{"compound": "PtCu3Al", "space_group": "R3m", "system": "neutral Pt vacancy, 35-atom cell, from the pure elements", "method": "PET-OMat-S (machine-learned potential)", "formation enthalpy [eV]": 1.7}
{"compound": "Ti3Ga2N", "space_group": "P4132", "system": "neutral V_N, 24-atom supercell, referenced to the pure elements", "method": "r²SCAN+SOC", "formation enthalpy [eV]": 4.4}